Computed values

| Crystal | Space group | Case | Theory | Remark | Result | experimental value |
|---|---|---|---|---|---|---|
| BaSe | #194 | pressure 0.5 GPa, wurtzite (B4) input structure | PBEsol+D3 | - | theoretical lowest direct bandgap 2.239 eV | BaSe (NaCl type, Fm-3m) at ambient pressure: smallest direct gap = 3.66 eV (single crystal, 2 K, direct gap at X point) |
| Ni<sub>3</sub>PtGe<sub>2</sub>Si<sub>2</sub> | #6 | - | DFT-PBEsol | doubtful: it includes the strain energy of another functional's geometry | enthalpy of formation -0.50 eV atom⁻¹ | - |
| MoNbS<sub>3</sub>Se | #156 | - | optB88-vdW | - | density of states N(E) averaged over approximately E<sub>F</sub> ± 0.4 eV 0.369 states/eV per atom | - |
| Sn<sub>4</sub>Ag | #187 | - | DFT (LDA) | - | lowest Γ-point phonon frequency excluding acoustic modes (imaginary reported as negative) -30.35 cm⁻¹ | - |
| RbNaPb2I6 | P4/mmm | - | revPBE+D3(BJ) | - | electron effective mass 0.14 m_e | - |
| Ta<sub>2</sub>O<sub>5</sub> | #65 | biaxial ε<sub>∥</sub> = +0.5%, (100) plane | HSE06@PBE | - | theoretical band gap E<sub>g</sub> 3.98 eV | unstrained Ta2O5 (phase not stated): band gap = 3.9 eV |
| beta-GaCo | - | - | LAK | - | density of states N(E) averaged over approximately E<sub>F</sub> ± 0.2 eV 0.579 states/eV per atom; average band velocity magnitude at E<sub>F</sub> 2.434 10⁵ m/s | - |
| LaMg<sub>7</sub> | #123 | biaxial ε<sub>∥</sub> = -2%, (001) plane | SevenNet-l3i5 (machine-learned potential) | without LO-TO splitting | highest optical phonon frequency at Γ 202 cm⁻¹ | - |